Computed values

When the etch step *WOF + *F → WOF2(g) (the W is an adatom, and takes F from the terrace) on W(110) with 8.0 F per nm² on its terrace (1.13 nm² cell) is calculated with r2SCAN+rVV10 (remark: not checked against measurements; other bonds change too; the product is barely a minimum), the reaction energy (to the adsorbed products, before desorption) is 0.82 eV.
We ran RPBE//r2SCAN+rVV10 on the reaction SiH2* → SiH* + H* (further dissociation; following SiH4 → SiH3* + H* and then SiH3* → SiH2* + H*; the grafted Si is bonded to three Ru of the surface) on Ru(0001) clean surface (1.01 nm² cell) (remark: not checked against measurements; a ligand had already left the adsorbed group, unlike in the equation; the starting fragment isn't quite the equation's) and found that its reaction energy is 0.29 eV and its reaction energy (to the product, at the best site found) is 0.10 eV.